Simulation summary

HfZrO4 (Pc), C on O's site next to a vacancy of O, polar orthorhombic phase, Hf and Zr in alternate (001) planes, charge +3, spin 1/2, on the O site with 1 Hf and 2 Zr at a mean 2.11 Å and the O site with 2 Hf and 1 Zr at a mean 2.11 Å, about C1 symmetry, nucleus: Zr with 6 O at 2.04 to 2.28 Å and 1 C at 2.27 Å, 2.27 Å from the atom with the most spin
functional: HSE06 hybrid DFT
remark: the isotropic part is numerically unsure by about 3 MHz; the isotropic part lacks core polarization
⁹¹Zr principal hyperfine coupling constant of smallest magnitude: -6.54 MHz
zirconium-91 principal hyperfine coupling (intermediate in magnitude): 13.2 MHz
⁹¹Zr principal hyperfine coupling constant of largest magnitude: 15.9 MHz

m-ZrO2, N replacing O (NO), charge 0, spin 1/2, on the O site with 3 Zr at a mean 2.09 Å, about C1 symmetry, nucleus: Zr with 6 O at 2.05 to 2.27 Å and 1 N at 2.12 Å, 2.12 Å from the atom with the most spin
functional: HSE06 hybrid DFT
remark: this charge is never the stable one; the isotropic part is numerically unsure by about 3 MHz; the isotropic part lacks core polarization
⁹¹Zr principal hyperfine coupling constant of smallest magnitude: 11.6 MHz
zirconium-91 principal hyperfine coupling (intermediate in magnitude): 13.8 MHz
⁹¹Zr principal hyperfine coupling constant of largest magnitude: 14.9 MHz